DFT results

- amorphous SiO2 with 4.1 Si-CH3 per nm², reaction aniline → NHPh* + H* (by N-H scission, opening one of the surface's Si-O bonds), 1.45 nm² cell: r2SCAN+rVV10 (remark: one patch of a glass that a learned potential made; the saddle covers only part of the step; the slab may have a lower form) H–O separation at the saddle point for the bond that forms 1.08 Å, N–Si separation at the saddle point for the bond that forms 1.85 Å, N–H separation at the saddle point for the bond that breaks 1.47 Å, O–Si separation at the saddle point for the bond that breaks 1.94 Å, lower bound on the imaginary frequency along the reaction coordinate at the transition state 497 1/cm, zero-point energy correction to the transition-state energy relative to the separated reactants -0.05 eV
- hydroxyl-terminated α-Al2O3(0001), 15.3 bridging OH per nm², reaction O-H* + Hf(OMe)4 → O-Hf(OMe)3* + MeOH (first ligand exchange), surface supercell of 1.37 nm²: r2SCAN+rVV10 TS distance between the H and O atoms that become bonded 1.37 Å, TS distance between the Hf and O atoms that become bonded 2.32 Å, R(O-H) in the transition-state geometry, bond broken 1.08 Å, R(Hf-O) in the transition-state geometry, bond broken 2.16 Å, ν_i(TS), lower bound 79 1/cm
- amorphous HfO2 surface with an OH density of 6.7 nm⁻², reaction O-H* + MoO2Cl2 → O-MoOCl2(OH)*, supercell area of 1.19 nm²: r2SCAN+rVV10 (remark: one patch of a glass that a learned potential made) H–O separation at the saddle point for the bond that forms 1.16 Å, Mo–O separation at the saddle point for the bond that forms 1.83 Å, O–H separation at the saddle point for the bond that breaks 1.25 Å, lower bound on the imaginary frequency along the reaction coordinate at the transition state 359 1/cm